Au3PtZr4 (Cm); r2SCAN; density of states at the Fermi energy including spin-orbit interaction 0.76 per eV per atom
CaGe2Pt2 (P4/nmm); r2SCAN; density of states at the Fermi energy including spin-orbit interaction 0.42 per eV per atom
GeHf4P (P4/mcc); r2SCAN; density of states at the Fermi energy including spin-orbit interaction 0.32 per eV per atom
niobium ditelluride (NbTe2) (Fmm2); r²SCAN+rVV10; density of states at the Fermi energy including spin-orbit interaction 0.40 per eV per atom
Mn3NiPt4 (Cmmm); r2SCAN; density of states at the Fermi energy including spin-orbit interaction 0.57 per eV per atom; SOC-corrected cohesive energy 4.94 eV atom⁻¹
LuThPd2 (Amm2); r2SCAN; density of states at the Fermi energy including spin-orbit interaction 0.74 per eV per atom
LaTa2Ru3 (P4/mmm); r2SCAN; density of states at the Fermi energy including spin-orbit interaction 0.63 per eV per atom; SOC-corrected cohesive energy 6.58 eV atom⁻¹
AuBaCu (P-6m2); r2SCAN; density of states at the Fermi energy including spin-orbit interaction 0.35 per eV per atom